Q: What does one-shot HSE06 on r2SCAN+rVV10 orbitals and geometries give for a freestanding (110)-oriented rutile SnO2 (P42/mnm) film 6 cation layers thick (p(2×1), clean surfaces, 1 Ge on Sn sites per 43 Å², dopants one cation layer below the surface) (remark: the same calculation in r2SCAN+rVV10 missed its lab check)?
A: The Ge segregation energy relative to the film centre, negative when favourable is -0.038 eV per Ge.

Q: What does one-shot HSE06 on r2SCAN+rVV10 orbitals and geometries give for a free-standing (101) film of 6 cation layers cut from tetragonal (P42/nmc) ZrO2 (indexed on a 3.6 × 3.6 × 5.2 Å cell, with 2 H2O taken up on each face, doped with 1 Ge for Zr per 45 Å² cell, dopants in the outermost cation layer) (remark: the same calculation in r2SCAN+rVV10 missed its lab check)?
A: The Ge segregation energy relative to the film centre, negative when favourable is -0.458 eV per Ge.